Simulation summary

Task: estimate the r2SCAN result for the (010) surface plane of MgOsO4 (magnesium osmium oxide) (Cmmm) (6.5 Å thick).
Answer: mean nearest-neighbour (NN) spacing 1.896 Å, film thickness (nucleus to nucleus) 5.984 Å and shortest interatomic distance d_min 1.832 Å

Q: What does HSE06 give for the (001) surface plane of FeNb2O6 (iron niobium oxide) (C2/m) (6.0 Å thick)?
A: The mean nearest-neighbour (NN) spacing is 1.840 Å, the film thickness (nucleus to nucleus) is 5.851 Å and the shortest interatomic distance d_min is 1.764 Å.

Task: estimate the r2SCAN result for the (010) surface of Y6PdCu5 (Cmmm) (21.8 Å film).
Answer: mean nearest-neighbour (NN) spacing 2.905 Å, film thickness (nucleus to nucleus) 19.77 Å and shortest interatomic distance d_min 2.807 Å

Q: What does r2SCAN give for the (010) surface of Y5ZrSb6 (C2/m) (19.3 Å film)?
A: The mean nearest-neighbour (NN) spacing is 3.009 Å, the film thickness (nucleus to nucleus) is 17.56 Å and the shortest interatomic distance d_min is 2.939 Å.

Task: estimate the PBEsol result for a slab cut parallel to the (010) plane of IrNiO4 (iridium nickel oxide) (thickness ≈ 12 Å, indexed as {110} in the underlying tetragonal cell, C substituted for the outermost O).
Answer: mean nearest-neighbour (NN) spacing 1.872 Å, thickness excluding van der Waals radii 11.81 Å and minimum distance d_min from a substitution site to any atom in the rest of the slab 1.833 Å

Q: What does HSE06 give for the (100) surface plane of Ga2Al5N7 (gallium aluminum nitride) (C2/m) (9.1 Å thick) (remark: doubtful: the cells may differ in a second way, such as a distortion that only some of them made, so their differences needn't come from the stated change)?
A: The mean nearest-neighbour (NN) spacing is 1.919 Å, the film thickness (nucleus to nucleus) is 9.934 Å and the shortest interatomic distance d_min is 1.845 Å.

Task: estimate the r2SCAN result for the (11-20) surface of RbMnVCl6 (P312) (6.3 Å film).
Answer: mean nearest-neighbour (NN) spacing 2.397 Å, film thickness (nucleus to nucleus) 6.194 Å and shortest interatomic distance d_min 2.208 Å

Task: estimate the r2SCAN result for an intermetallic MgZr2(10-11) slab (C2/m) (5.5 Å thick).
Answer: mean nearest-neighbour (NN) spacing 2.955 Å, film thickness (nucleus to nucleus) 3.671 Å and shortest interatomic distance d_min 2.942 Å

Task: estimate the PBEsol result for an intermetallic TaRhCoZn(110) slab (F-43m) (6.4 Å thick).
Answer: mean nearest-neighbour (NN) spacing 2.513 Å, film thickness (nucleus to nucleus) 4.671 Å and shortest interatomic distance d_min 2.462 Å

Task: estimate the r2SCAN result for an Y5P4S(100) slab (I4/m) (8.8 Å thick).
Answer: mean nearest-neighbour (NN) spacing 2.733 Å, film thickness (nucleus to nucleus) 8.181 Å and shortest interatomic distance d_min 2.666 Å

Task: estimate the HSE06 result for a HgFr2F2Cl2(100) slab (I4/mmm) (5.0 Å thick).
Answer: mean nearest-neighbour (NN) spacing 2.526 Å, film thickness (nucleus to nucleus) 3.141 Å and shortest interatomic distance d_min 2.369 Å

Q: What does PBEsol give for a (101) film of LaPdBi2 (about 8 Å thick (on the ordered crystal's own axes), with Pb for the outermost Bi)?
A: The mean nearest-neighbour (NN) spacing is 2.892 Å, the thickness excluding van der Waals radii is 8.011 Å and the minimum distance d_min from a substitution site to any atom in the rest of the slab is 2.740 Å.

Q: What does r2SCAN give for an intermetallic Ti2TaFe(110) slab (P4/mmm) (12.6 Å thick)?
A: The mean nearest-neighbour (NN) spacing is 2.554 Å, the film thickness (nucleus to nucleus) is 10.54 Å and the shortest interatomic distance d_min is 2.372 Å.

Q: What does r2SCAN give for a CrB-type MnB(100) slab (5.8 Å thick)?
A: The mean nearest-neighbour (NN) spacing is 1.945 Å, the film thickness (nucleus to nucleus) is 4.599 Å and the shortest interatomic distance d_min is 1.683 Å.

Task: estimate the r2SCAN result for the (10-10) surface plane of RhNiP (rhodium nickel phosphide) (P-62m) (5.1 Å thick).
Answer: mean nearest-neighbour (NN) spacing 2.255 Å, film thickness (nucleus to nucleus) 3.666 Å and shortest interatomic distance d_min 2.220 Å

Task: estimate the PBEsol result for an UPS(100) slab (P4/nmm) (14.8 Å thick).
Answer: mean nearest-neighbour (NN) spacing 2.626 Å, film thickness (nucleus to nucleus) 13.22 Å and shortest interatomic distance d_min 2.532 Å

Q: What does r2SCAN give for an intermetallic TaNiCu(11-20) slab (P-6m2) (4.1 Å thick)?
A: The mean nearest-neighbour (NN) spacing is 2.571 Å, the film thickness (nucleus to nucleus) is 2.850 Å and the shortest interatomic distance d_min is 2.540 Å.

Task: estimate the r2SCAN result for an intermetallic Sc5Ru4Rh(110) slab (P4/mmm) (9.0 Å thick).
Answer: mean nearest-neighbour (NN) spacing 2.704 Å, film thickness (nucleus to nucleus) 6.751 Å and shortest interatomic distance d_min 2.674 Å

Task: estimate the HSE06 result for the (010) surface plane of In2F3 (indium fluoride) (C2/m) (8.6 Å thick).
Answer: mean nearest-neighbour (NN) spacing 2.173 Å, film thickness (nucleus to nucleus) 7.519 Å and shortest interatomic distance d_min 2.081 Å

Task: estimate the PBEsol result for the (110) surface plane of TiRuCoGe (titanium ruthenium cobalt germanide) (F-43m) (8.4 Å thick).
Answer: mean nearest-neighbour (NN) spacing 2.459 Å, film thickness (nucleus to nucleus) 6.540 Å and shortest interatomic distance d_min 2.370 Å

Task: estimate the r2SCAN result for an intermetallic Nb2Co3Cu(010) slab (Ama2) (8.2 Å thick).
Answer: mean nearest-neighbour (NN) spacing 2.466 Å, film thickness (nucleus to nucleus) 6.775 Å and shortest interatomic distance d_min 2.299 Å

Q: What does HSE06 give for an Ag2ClBr(010) slab (Fmm2) (17.7 Å thick)?
A: The mean nearest-neighbour (NN) spacing is 2.606 Å, the film thickness (nucleus to nucleus) is 16.84 Å and the shortest interatomic distance d_min is 2.552 Å.

Task: estimate the r2SCAN result for an intermetallic Zr2CuZn6(0001) slab (P-3m1) (11.0 Å thick).
Answer: mean nearest-neighbour (NN) spacing 2.544 Å, film thickness (nucleus to nucleus) 9.217 Å and shortest interatomic distance d_min 2.441 Å

Task: estimate the r2SCAN result for the (11-20) surface plane of Sr2FeAuO6 (strontium iron gold oxide) (R-3) (8.4 Å thick) (remark: not the ground state).
Answer: mean nearest-neighbour (NN) spacing 1.980 Å, film thickness (nucleus to nucleus) 8.029 Å and shortest interatomic distance d_min 1.707 Å